Simulation summary

r²SCAN run on LiAlF4 [F-43m, No. 216] finished: high-frequency dielectric constant ε∞ = 1.41, lowest Γ-point optical vibrational wavenumber = 15 1/cm, maximum zone-center phonon frequency with LO-TO splitting = 847 1/cm
a learned potential, harmonic, on a structure that the potential relaxed and DFT didn't run on NOF3 [P63mc, No. 186] finished: minimum optical mode frequency at Γ from a machine-learning force field (MLFF, imaginary modes negative) = 41 1/cm, ML-potential frequency of the top Gamma-point phonon excluding the LO shift = 1761 1/cm, phonon ω_min over cell-doubling q (ML potential, < 0 if imaginary) = 12 1/cm, highest phonon frequency from a machine-learned interatomic potential = 1806 1/cm
r2SCAN, of the electrons alone, at long wavelengths run on PbTeO3 [P21/c] finished: optical birefringence = 0.162, refractive index n = 2.213; vs measured: PbTeO3 (plumbotellurite, α, orthorhombic): refractive index = 2.23 (at 589 nm)
HSE run on Tl2Ag2ThTe4 [C2/m, No. 12] finished: computed electronic band gap = 1.3 eV